Computed values

cubic GaAs(100)/orthorhombic SrBi₂Ta₂O₉(100) heterointerface by r²SCAN+rVV10 with HSE06 band edges => valence band offset of GaAs with respect to SrBi₂Ta₂O₉ 2.93 eV, conduction band offset of GaAs with respect to SrBi₂Ta₂O₉ 0.503 eV
NiSi₂ on an InAs(110) substrate by r²SCAN with HSE06 band edges (remark: this method failed a lab check: a barrier's change between two contacts on one III–V crystal; this method failed a lab check: a barrier's change between two nitrides or other such compounds on Si or Ge) => n-type Schottky barrier height -0.355 eV, p-type Schottky barrier height 0.604 eV
P4/nmm PrOI(001) on R-3c Al2O3(0001) by r²SCAN+rVV10 with HSE06 band edges (remark: 4f levels left out) => valence band offset of PrOI with respect to Al₂O₃ 0.0687 eV, conduction band offset of PrOI with respect to Al₂O₃ -3.81 eV
Cu(001) coating on anti-rutile-structured Ti₂N(111) by r²SCAN+rVV10 => work of separation (WoS) 2.69 J/m², min(W_sep, 2γ_metal) 2.69 J/m², wetting angle θ 70.6 deg, interfacial distance 2.12 Å
hexagonal MoP(101̄0) on tetragonal ZnGa₂S₄(100) by r²SCAN+rVV10 with HSE06 band edges (remark: this method failed a lab check: a barrier's change between two metals on one substrate) => n-type Schottky barrier height 1.67 eV, p-type Schottky barrier height 1.90 eV
Ir(001) coating on bixbyite-structured Y₂O₃(110) by r²SCAN+rVV10 (remark: this method failed a lab check: a work of adhesion's change between two substrates) => work of separation (WoS) 2.06 J/m², min(W_sep, 2γ_metal) 2.06 J/m², wetting angle θ 115 deg
Pt(111) on K-ended KMgF3(001) (cubic perovskite structure) by r²SCAN+rVV10 with HSE06 band edges => n-type Schottky barrier height 6.40 eV
MgCu2-type ZrW₂(100) deposited on matlockite-type CaHBr(001) by r²SCAN+rVV10 (remark: this method failed a lab check: work of separation) => work of interfacial separation 0.666 J/m²
rhombohedral RbSmSe₂(101̄4) deposited on cubic Si(110) by r²SCAN+rVV10 => work of interfacial separation 0.805 J/m², d_min (film–substrate) 2.39 Å, interface dipole potential step ΔV -2.16 eV
Rh(111) coating on β-NaFeO2-structured LiGaO₂(010) by r²SCAN+rVV10 with HSE06 band edges => n-type Schottky barrier height 1.90 eV
hexagonal NbN(101̄0) deposited on orthorhombic MgB₇(010) by r²SCAN+rVV10 => d_min (film–substrate) 1.60 Å, interface dipole potential step ΔV 2.42 eV
trigonal BaSb₂O₆(112̄0)/monoclinic Ga₂O₃(100) heterointerface by r²SCAN+rVV10 with HSE06 band edges => valence band offset of BaSb₂O₆ with respect to Ga₂O₃ -0.399 eV, conduction band offset of BaSb₂O₆ with respect to Ga₂O₃ 0.299 eV